At the linear response in r2SCAN level, Hg₄SrCs [P6/mmm, hexagonal] shows an electron-phonon coupling constant of 0.61.
At the linear response in PBEsol level, Y₃AsSe₂ [Immm, orthorhombic] shows an electron-phonon coupling constant of 0.38.
According to linear response in r2SCAN, MoTiB [Cmcm, orthorhombic] has an electron-phonon coupling constant of 0.29.
At the linear response in PBEsol level, Sc4Ni2InSi4 [C2/m] shows an electron-phonon coupling constant of 0.20.